First-principles data

Calculations on Na2ZnAlF7 (Imma) with r2SCAN yield an electron effective mass of 0.56 m0.

With r2SCAN, we obtain for tetragonal SrPbMo₂O₈ (I-4m2) an electron effective mass of 2.00 m0.

Calculations on monoclinic Ba₂ZrTe₄ (P2₁/m) with r²SCAN+rVV10 yield an electron effective mass of 0.96 m0.

Calculations on trigonal AcAlPuO₆ (P312) with r2SCAN yield an electron effective mass of 28.00 m0.

With r²SCAN+rVV10, we obtain for monoclinic CsCuIrBr₆ (C2) an electron effective mass of 9.50 m0.

With r2SCAN, we obtain for monoclinic YP₃O₉ (yttrium metaphosphate) (P2₁/m) an electron effective mass of 0.56 m0.

Calculations on cubic ZnTiF₆ (zinc hexafluorotitanate) (Fm-3m) with r2SCAN yield an electron effective mass of 29.00 m0.

With HSE06+SOC, we obtain for Ag3AsO4 (P-43n) an electron effective mass of 0.33 m0.